Simulation summary

According to ensemble Monte Carlo (on r2SCAN's valleys corrected by HSE06), ordered Mg0.5Hg0.5SiP2 (I-4) (remark: with couplings borrowed from higher states) has an electron drift velocity reduction from E_peak to 2E_peak of 12 %, a maximum electron drift velocity of 1.09 10⁷ cm/s, a field required for 90% of maximum electron velocity of 38 kV/cm, an electron mobility parallel to the electric field (Monte Carlo) of 480 cm² V⁻¹ s⁻¹, an average electron energy at 100 kV/cm of 0.232 eV and a transient electron drift velocity averaged over the initial 50 nm at 100 kV/cm of 1.31 10⁷ cm/s. According to ensemble Monte Carlo (on r2SCAN's valleys corrected by HSE06), luzonite-type In0.25Ga0.75P has an electron drift velocity reduction from E_peak to 2E_peak of 19 %, a maximum electron drift velocity of 1.35 10⁷ cm/s, a field required for 90% of maximum electron velocity of 10 kV/cm, an electron mobility parallel to the electric field (Monte Carlo) of 2200 cm² V⁻¹ s⁻¹, an average electron energy at 100 kV/cm of 0.359 eV and a transient electron drift velocity averaged over the initial 50 nm at 100 kV/cm of 1.80 10⁷ cm/s. According to ensemble Monte Carlo (on r2SCAN's valleys corrected by HSE06), Ag3SbS4 (Pmn2_1) has an electron drift velocity reduction from E_peak to 2E_peak of 20 %, a maximum electron drift velocity of 1.40 10⁷ cm/s, a field required for 90% of maximum electron velocity of 21 kV/cm, an electron mobility parallel to the electric field (Monte Carlo) of 860 cm² V⁻¹ s⁻¹, a field E_peak of maximum electron drift velocity of 32 kV/cm and an average electron energy at 20 kV/cm of 0.106 eV. At the ensemble Monte Carlo (on r2SCAN's valleys corrected by HSE06) level, cubic BAs (F-43m) (remark: with couplings borrowed from higher states) shows an electron drift velocity reduction from E_peak to 2E_peak of 5 %, a maximum electron drift velocity of 1.04 10⁷ cm/s, a field required for 90% of maximum electron velocity of 32 kV/cm, an electron mobility parallel to the electric field (Monte Carlo) of 1100 cm² V⁻¹ s⁻¹, an average electron energy at 100 kV/cm of 0.321 eV and a transient electron drift velocity averaged over the initial 50 nm at 100 kV/cm of 1.46 10⁷ cm/s. According to ensemble Monte Carlo (on r2SCAN's valleys corrected by HSE06), AgCuZnSiTe4 (I-4) has an electron drift velocity reduction from E_peak to 2E_peak of 12 %, a maximum electron drift velocity of 0.80 10⁷ cm/s, a field required for 90% of maximum electron velocity of 9.2 kV/cm, an electron mobility parallel to the electric field (Monte Carlo) of 1200 cm² V⁻¹ s⁻¹, an average electron energy at 20 kV/cm of 0.149 eV and a transient electron drift velocity averaged over the initial 50 nm at 20 kV/cm of 1.04 10⁷ cm/s. At the ensemble Monte Carlo (on r2SCAN's valleys corrected by HSE06) level, ordered Mg0.5Hg0.25Cd0.25Se (I-42m) shows an electron drift velocity reduction from E_peak to 2E_peak of 28 %, a maximum electron drift velocity of 1.67 10⁷ cm/s, a field required for 90% of maximum electron velocity of 35 kV/cm, an electron mobility parallel to the electric field (Monte Carlo) of 470 cm² V⁻¹ s⁻¹, a field E_peak of maximum electron drift velocity of 46 kV/cm and an average electron energy at 100 kV/cm of 0.851 eV. At the ensemble Monte Carlo (on r2SCAN's valleys corrected by HSE06) level, MgCdSe2 (Pmn21) shows an electron drift velocity reduction from E_peak to 2E_peak of 33 %, a maximum electron drift velocity of 1.72 10⁷ cm/s, a field required for 90% of maximum electron velocity of 41 kV/cm, an electron mobility parallel to the electric field (Monte Carlo) of 470 cm² V⁻¹ s⁻¹, a field E_peak of maximum electron drift velocity of 55 kV/cm and an average electron energy at 100 kV/cm of 0.971 eV. At the ensemble Monte Carlo (on r2SCAN's valleys corrected by HSE06) level, MgCdSn2As4 (I-4) shows an electron drift velocity reduction from E_peak to 2E_peak of 31 %, a maximum electron drift velocity of 2.23 10⁷ cm/s, a field required for 90% of maximum electron velocity of 3.3 kV/cm, an electron mobility parallel to the electric field (Monte Carlo) of 8200 cm² V⁻¹ s⁻¹, a field E_peak of maximum electron drift velocity of 4.7 kV/cm and a transient electron drift velocity averaged over the initial 50 nm at 100 kV/cm of 5.59 10⁷ cm/s. According to ensemble Monte Carlo (on r2SCAN's valleys corrected by HSE06), ZnInAsTe (R3m) has an electron drift velocity reduction from E_peak to 2E_peak of 28 %, a maximum electron drift velocity of 2.04 10⁷ cm/s, a field required for 90% of maximum electron velocity of 4.4 kV/cm, an electron mobility parallel to the electric field (Monte Carlo) of 5500 cm² V⁻¹ s⁻¹, a field E_peak of maximum electron drift velocity of 6.3 kV/cm and a transient electron drift velocity averaged over the initial 50 nm at 100 kV/cm of 5.61 10⁷ cm/s. According to ensemble Monte Carlo (on r2SCAN's valleys corrected by HSE06), Cu3TaTeSe2S (Cm) has an electron drift velocity reduction from E_peak to 2E_peak of 8 %, a maximum electron drift velocity of 0.30 10⁷ cm/s, a field required for 90% of maximum electron velocity of 48 kV/cm, an electron mobility parallel to the electric field (Monte Carlo) of 110 cm² V⁻¹ s⁻¹, an average electron energy at 100 kV/cm of 0.114 eV and a transient electron drift velocity averaged over the initial 50 nm at 100 kV/cm of 0.32 10⁷ cm/s. At the ensemble Monte Carlo (on r2SCAN's valleys corrected by HSE06) level, InSiTe (R-3m) shows an electron drift velocity reduction from E_peak to 2E_peak of 13 %, a maximum electron drift velocity of 0.77 10⁷ cm/s, a field required for 90% of maximum electron velocity of 21 kV/cm, an electron mobility parallel to the electric field (Monte Carlo) of 500 cm² V⁻¹ s⁻¹, an average electron energy at 20 kV/cm of 0.070 eV and a transient electron drift velocity averaged over the initial 50 nm at 20 kV/cm of 0.66 10⁷ cm/s. According to ensemble Monte Carlo (on r2SCAN's valleys corrected by HSE06), anti-Ruddlesden–Popper Ca4Bi2O (remark: with imaginary phonons left out) has an electron drift velocity reduction from E_peak to 2E_peak of 32 %, a maximum electron drift velocity of 1.28 10⁷ cm/s, a field required for 90% of maximum electron velocity of 57 kV/cm, an electron mobility parallel to the electric field (Monte Carlo) of 230 cm² V⁻¹ s⁻¹, a field E_peak of maximum electron drift velocity of 74 kV/cm and an average electron energy at 300 kV/cm of 0.741 eV.